Computed values

Calculations on the reaction Ru(EtCp)2 → C14H17Ru* + H* (by C-H scission; Ru(EtCp)2 = bis(ethylcyclopentadienyl)ruthenium) at a full inhibitor layer of N,N-dimethylaniline (bound by PhNMe2 → C8H10N* + ½ H2; 1.9 per nm²), less one molecule per cell, on clean (0001) facet of Ru (1.57 nm² cell) with rev-vdW-DF2//r2SCAN+rVV10 (remark: not checked against measurements) yield an energy of the adsorbed products relative to the separated reactants of -1.58 eV. Calculations on gaseous BaCl2⁺ (doublet, cation of: barium dichloride) with ωB97X-D3(BJ) yield a barium–chlorine distance (centre to ligand) of 2.754 angstrom and a Cl-Ba-Cl bond angle of 56 deg. Calculations on polar orthorhombic (Pca21) ZrO₂ with Ti on 12.5% of the cation sites ((111) film at -2% biaxial strain, one quasi-random Zr28Ti4O64 cell, single domain, axis 1 the long one and 3 along the polarization as counted from fluorite) with r2SCAN+rVV10 (remark: not checked against measurements) yield a C44 of 85 GPa, a C55 of 93 GPa and a C66 of 130 GPa. With ωB97X-D3(BJ), we obtain for gaseous Rh(EtCp)(CO)⁻ (doublet, anion of: carbonyl(ethylcyclopentadienyl)rhodium) a zero-point vibrational energy of 3.994 eV. With B2GP-PLYP-D3(BJ)//ωB97X-D3(BJ), we obtain for the gas-phase dissociative electron attachment e⁻ + AlMe2(NEtMe) → AlMe(NEtMe)⁻ + CH3 (remark: not checked against measurements) a thermochemical onset at 0 K of 2.58 eV. Calculations on Rh self-diffusion along the coherent interface of Rh(111) with Ru(0001) (matched at 1:1 surface cells, rotated by 0°, Ru strained by -0.6% and -0.6%) with GGA-PBEsol (remark: the same calculation in r2SCAN missed its lab check; an idealized interface) yield an activation enthalpy of diffusion in the [1̄01] direction, including any defect formation enthalpy of 4.00 eV, an activation enthalpy of diffusion in the [12̄1] direction, including any defect formation enthalpy of 4.00 eV and a minimum activation energy over directions, referenced to bulk diffusion of -0.08 eV. With ωB97M-V//r2SCAN+rVV10, we obtain for the reaction OH* + EtOH → OEt* + H2O (EtOH = ethanol) on amorphous HfO2 with 6.7 OH per nm² (1.19 nm² cell) (remark: not checked against measurements; one patch of a glass that a learned potential made) an energy of the adsorbed products relative to the separated reactants of -1.03 eV, an E(separated products) − E(separated reactants) of -0.05 eV and a desorption energy of the gaseous by-product of 0.98 eV. Calculations on the RuH₂* + H* -> RuH* + H₂* step on the Ru/Si-terminated CsCl-type RuSi(110) slab with RPBE//rev-vdW-DF2 (remark: this method puts whole depositions too far uphill) yield a reaction energy at infinite separation of the adsorbed species of 0.43 eV. With a mean-field microkinetic model on rev-vdW-DF2 (worse than guessing on published processes), we obtain for Ni(iPr-DAD)2/SiH₃Cl thermal ALD of NiSi₂ on Si-terminated NiSi₂(111) (doses: 10 Pa for 2 s then 100 Pa for 10 s, with 5 s purges, iPr-dad: 1,4-diisopropyl-1,4-diazabutadiene) (remark: this model missed its lab check; growth from the precursor alone may be false; the model has no sink for the precursor's carbon, so any that stays limits growth; some by-products' volatility is assumed; no growth of NiSi2, with solid SiC favoured; that may be false, as this functional puts deposition too far uphill; not yet steady) a net Ni growth per cycle at 200 °C of 0.028 atoms/nm² and a net Si growth per cycle at 200 °C of 0.055 atoms/nm². Calculations on N-doped 180° (010) domain wall (N on the O site) in the polar orthorhombic Pca2_1 phase of Hf₀.₅Zr₀.₅O₂ (with the tetragonal pattern reversed and the polar layers in register, which is locally Pbca, cations ordered in planes that alternate along c, charge -1, defect at (0.25, 0.25, 0.25) of the non-polar parent's cell, 4-fold O site, one defect per 53 Å² of wall, wall moving with oxygen crossing the cation plane) with HSE06 on r2SCAN+rVV10 geometries (remark: not checked against measurements; uncorrected for its images' field, which can attract the wall) yield an activation energy for the domain wall to step through the defect (easier direction) of 0.865 eV, a domain-wall step barrier through the defect, harder direction of 0.876 eV, an overall energy barrier for the domain wall to pass the defect, easier direction of 0.936 eV and a ΔE_barrier for the DW to pass the defect, overall, harder direction of 0.957 eV. With r2SCAN ΔSCF on r2SCAN+rVV10 geometries, we obtain for a surface Al atom (bonded to 2 F and O, and to 2 F of the adsorbate; level with the adsorbate-free surface's top heavy atom) beside reacted MoF6 (turned into F6MoO (with O from the slab, on Al)) on am-Al₂O₃ with a surface F concentration of 7.2 at./nm² (coverage 0.90 per nm²) (remark: its lab check passed, but had no case like this; one small patch, and a learned potential made the glass; the surface is metastable, as it has a lower form; its calibration, in a metal, may not carry over; other products may be lower) a BE(Al 2p3/2) relative to E_vac of the surface prior to adsorption (single-line experimental calibration) of 81.79 eV. With scalar-relativistic ωB97M-V, we obtain for a pair of neutral Ge and Os atoms in vacuum (lowest electronic state found, classical scattering by the repulsive part of the potential, by centre-of-mass energy) (remark: not checked against measurements) a cross section for momentum transfer at an energy of 100 eV of 4.61 Å², a cross section for momentum transfer at an energy of 300 eV of 2.97 Å², a cross section for momentum transfer at an energy of 1000 eV of 1.69 Å² and a cross section for momentum transfer at an energy of 3000 eV of 0.952 Å². Calculations on In migration by the vacancy mechanism in Al (space group Fm-3m) (path: the lowest for long-range travel, on Al's site, paired with a vacancy of Al) with r²SCAN yield a diffusion barrier of 0.86 eV. Calculations on the reaction Zr-O + NH3 → Zr-NH2 + H-O of one molecule with one Zr-O bond in amorphous ZrO2 (at one 2.04 Å bond picked as typical, with the attacked Zr bonded to 6 O, and the leaving O to 3 Zr at angles of 106° and 142° to the bond) with rev-vdW-DF2 on r2SCAN+rVV10 geometries (remark: the same calculation in r2SCAN+rVV10 missed its lab check on reaction energies; a learned potential made the glass; other bonds change too; the search is unsure in glasses with a metal; the molecule splits at another bond first; the attacked bond doesn't fully break) yield a ΔEr with respect to the isolated gas molecule and the empty glass host (exothermic if < 0) of 1.93 eV. With optB88-vdW//r2SCAN+rVV10, we obtain for the reaction Ge-H* + BCl3 → Ge-Cl* + BHCl2 on Si₀.₅Ge₀.₅(100)-(2×1) with the dangling bond of each dimer atom saturated by one H (1.22 nm² cell) (remark: not checked against measurements; one random arrangement of the alloy) an energy of the adsorbed products relative to the separated reactants of -0.49 eV, an E(separated products) − E(separated reactants) of -0.17 eV and a desorption energy of the gaseous by-product of 0.32 eV. With RPBE, we obtain for Cl substituting for Si at the coincidence interface of C54 TiSi2(001) with Si-terminated 3C-SiC(111) (one solute atom per 0.59 nm², matched at 3:7 surface cells, rotated by 10.7°, SiC strained by 1.6% and 1%, with a the shortest axis and c the longest) (remark: the same calculation in r2SCAN missed its lab check; an idealized interface, with no sites tried inside the SiC; includes a transfer of charge that parted faces wouldn't have) a Rice-Wang change in work of separation per solute atom, solute on the SiC fracture surface (negative if embrittling) of -2.23 eV. Calculations on H migration by the interstitial mechanism in Nb (space group Im-3m) (path: the lowest for long-range travel) with RPBE (remark: an unconfirmed saddle) yield a diffusion barrier of 0.15 eV. With rev-vdW-DF2//r2SCAN+rVV10, we obtain for the reaction SiH4 → SiH3* + H* (opening one of the surface's Si-Si bonds) on Si(100)-(2×1), with one Cl on each dimer atom (1.18 nm² cell) (remark: not checked against measurements) an energy of the adsorbed products relative to the separated reactants of 0.55 eV. Calculations on solid Zn(C4H7O2)2 (C4H7O2 has SMILES CC(C)C(=O)[O-]) (chain structure, space group P21, 4 formula units per primitive cell) with rev-vdW-DF2 (remark: the volume may be wrong, to judge by measurements) yield a volumetric mass density of 1.548 g/cm³ and a lattice constant along the unique axis of 12.711 angstrom. With r2SCAN-D4//ωB97X-D3(BJ), we obtain for the gas-phase dissociative ionization e⁻ + SO2Br2 → SOBr2⁺ + O + 2 e⁻ (remark: not checked against measurements) a thermochemical onset at 0 K of 14.12 eV. With transition-state theory on optB88-vdW//r2SCAN+rVV10 (no better than guessing on published processes), we obtain for the initial uptake of tricarbonyl(trimethylenemethane)ruthenium after the inhibitor trimethylamine (100 Pa; a full layer wherever it stays) on bare Ru(0001) versus methylated amorphous SiO2 (a model of SiOCH), with 2.8 Si-CH3 and 1.4 OH per nm² (precursor at 10 Pa) (remark: r2SCAN+rVV10 missed its lab check on sticking probabilities; first steps on ideal surfaces, not a film's selectivity; one patch of a glass that a learned potential made; the slab may have a lower form; this approach missed its lab check on selectivity; uptake on Ru(0001) is rough; uptake on SiOCH may be too low) a log10 of the relative uptake rate on Ru(0001) versus SiOCH at 150 °C of -5.1. Calculations on the recoil ejection of Ge from the surface of bare Ge(100), with buckled dimers (p(2×2)) (kick along the outward normal to the Ge atom, which has 4 Ge-Ge bonds to the surface and lies 1.62 Å below the highest atom, 1.28 nm² cell at 0 K, one trajectory after a recoil of 9.06 eV) with r2SCAN molecular dynamics yield a potential energy gain after 102.8 fs of 5.49 eV, a potential energy gain after 125.41 fs of 6.22 eV, a potential energy gain after 152.13 fs of 6.81 eV, a potential energy gain after 189.4 fs of 7.30 eV and a potential energy gain after 237.26 fs of 7.54 eV. Calculations on the reaction O-H* + MoO2Cl2 → O-MoO2Cl* + HCl at a full inhibitor layer of butylphosphonic acid (bound by BuPO3H2 + OH* → PC4H10O3* + H2O; 3.4 per nm²) on amorphous TiO₂ surface with an OH density of 4.1 nm⁻² (1.46 nm² cell) with ωB97M-V//r2SCAN+rVV10 (remark: not checked against measurements; a higher saddle may lie on the way; an unconfirmed saddle; one patch of a glass that a learned potential made) yield a ΔE‡ relative to the separated reactants of 2.17 eV, a transition-state energy relative to the adsorbed state of 2.96 eV and a shift of the transition-state energy by the inhibitor, inhibited less uninhibited surface, each at its best site of 2.95 eV. With binary-encounter-Bethe (BEB) theory on Hartree-Fock orbitals with an ωB97M-V threshold, we obtain for gaseous HfF2Cl2 (name: dichlorodifluorohafnium) (remark: not checked against measurements; Hartree-Fock's electronic state may differ from DFT's) a total ionization cross section at an incident electron energy of 200 eV of 8.84 Å², a total ionization cross section at an incident electron energy of 500 eV of 5.44 Å² and a total ionization cross section at an incident electron energy of 1000 eV of 3.36 Å². Calculations on tetragonal (P4mm) PbTiO₃(001) sandwiched between RuO₂-terminated SrRuO₃(001) electrodes under short-circuit conditions (17 cation planes thick, ending in PbO, cubic perovskite SrRuO3 strained to fit the film, abrupt single-domain model, with Sr in place of all the outermost cations at its top interface, at the top electrode) with spin-polarized r2SCAN+rVV10 on geometries relaxed without spin (remark: the same calculation in r2SCAN+rVV10 missed its lab check; carriers spilled into the film in r2SCAN+rVV10, so barriers and fields reflect a pinned band edge, not the interface; sensitive to spin; a band edge is near the Fermi level in r2SCAN+rVV10, so carriers may spill into the film; includes any change in the interface's bonding) yield a ΔΦB for electrons (P away from electrode − P toward electrode) of 1.78 eV. With DLPNO-CCSD(T)/CBS//B3LYP-D4 plus ωB97M-V/SMD solvation, we obtain for the aqueous cleavage of the Si-Si bond of SiH2(OH)-SiH2CH3 (a cluster model of carbon-doped silicon) by OH⁻ (3 further explicit waters, etchant at 1 mol/L, an alternative to the lowest path found, associative path) (remark: this method missed its lab check) a Gibbs free energy barrier at 25 °C (largest rise from the reactants or any preceding minimum) of 63.1 kJ mol⁻¹. Calculations on the gas-phase ion-pair formation e⁻ + WO2(OMe)2 → WO2(OMe)⁻ + OCH3⁺ (rearranged) + e⁻ with ωB97M-V//ωB97X-D3(BJ) (remark: not checked against measurements; far from the other functionals) yield a thermochemical onset at 0 K of 9.61 eV. Calculations on a shorted FeCAP made of (001)-oriented Pca21 Hf₀.₅Zr₀.₅O₂ and Hf(0001) electrodes (8 cation planes thick, ordered alloy, hcp Hf strained to fit the film, abrupt single-domain model, polarization counted from cubic fluorite) with PBEsol with a finer k-mesh on r2SCAN+rVV10 geometries (remark: the same calculation in HSE06 missed its lab check; the electrode is strained by up to 5.1%) yield a Φn (P pointing away from the interface) of 0.79 eV, a φBn at the interface where P points from the film into the electrode of 1.18 eV, a hole barrier height for polarization directed away from the interface of 3.26 eV and a Φp (P pointing toward the interface) of 2.88 eV. Calculations on the first intermediate in the aqueous oxidation of the Si-Si bond of SiH2(OH)-SiH2CH3 (a cluster model of carbon-doped silicon) by peracetic acid (3 further explicit waters, etchant at 1 mol/L, multistep oxidation; at this point: adduct) with B3LYP-D4/C-PCM yield an interatomic distance r(Si-Si) for the bond to the departing group of 2.352 angstrom. With LDA, we obtain for t-Hf₀.₇₅Zr₀.₂₅O₂ (space group P42/nmc) with uncompensated vacancies on 3.12% of the O sublattice (stress-free, one quasi-random Hf24Zr8O62 cell) (remark: not checked against measurements) a mean high-frequency relative permittivity of 5.84. Calculations on a free-standing 0.58 nm diameter [0001] nanowire of Co (space group P63/mmc) (10 atoms per repeat) with GGA-PBEsol (remark: not checked against measurements) yield an energy per atom relative to the bulk crystal at 0 K of 1.399 eV per atom and an excess energy per unit nominal surface area at 0 K of 3.13 J/m2. Calculations on Pca2₁ HfO₂ with 12.5% Sc on cation sites and 6.25% F on anion sites (stress-free, one quasi-random Hf28Sc4O60F4 cell, uniform polarization reversal through the tetragonal structure) with GGA-PBEsol (remark: not checked against measurements; the tetragonal structure is distorted) yield a ΔEsw (switching barrier) of 80.1 meV per formula unit, a reaction energy of polarization switching, E_final − E_initial, without dopant rearrangement of 3.9 meV per formula unit and a c-axis spontaneous polarization, half the polarization change on switching of 49.7 μC/cm2.